Computed values

formula  symmetry  system  method  result
V4N2PAs  P-6m2  -  HSE06  density of states within about 0.4 eV of the Fermi level 0.498 states/eV per atom
GeSi2  Fmmm  As atom occupying a Ge lattice site (next to 2 Ge and 2 Si), 1 in 12  HSE06  substitution energy 0.47 eV